Task: estimate the r2SCAN+rVV10 result for C12H7FeNO3S3 [P21].
Answer: d_NN(H–C) 1.08 Å, d_NN(C–O) 1.15 Å, d_NN(N–C) 1.35 Å, C–C nearest-neighbor distance 1.38 Å, d_NN(C–S) 1.68 Å and d_NN(Fe–C) 1.74 Å

Task: estimate the r2SCAN+rVV10 result for monoclinic UPbTl2Se4 [P2/m].
Answer: d_NN(U–Se) 2.80 Å, d_NN(Pb–Se) 3.04 Å and d_NN(Tl–Se) 3.20 Å